Computed values

FrRbCu2Te2 [Cm] by PET-MAD-S 1.6 (machine-learned potential) -> lowest optical phonon at the zone centre (negative if imaginary) 33.90 cm⁻¹
Mg2ZrRh [P4mm] by PET-MAD-S 1.6 (machine-learned potential) (remark: doubtful: it relaxed to a cell whose proportions differ from the given one's by over 8%) -> lowest optical phonon at the zone centre (negative if imaginary) 131.4 cm⁻¹
MgPtPd4 [#65] by EAM (force field) -> lowest optical phonon at the zone centre (negative if imaginary) 92.68 cm⁻¹
Co3Al2Si [P4/mmm] by MACE-MPA-0 (machine-learned potential) -> lowest optical phonon at the zone centre (negative if imaginary) 146.9 cm⁻¹
SrCa3Ge2 [Pmc21] by PET-OMat-S (machine-learned potential) -> lowest optical phonon at the zone centre (negative if imaginary) 68.91 cm⁻¹
TiAuZn2 [#225] by PBEsol -> lowest optical phonon at the zone centre (negative if imaginary) 124.5 cm⁻¹
Cr4Al [#87] by PBEsol -> lowest optical phonon at the zone centre (negative if imaginary) 231.1 cm⁻¹
SrTiSb2 [#166] by PET-OMAD-S (machine-learned potential) -> lowest optical phonon at the zone centre (negative if imaginary) 108.6 cm⁻¹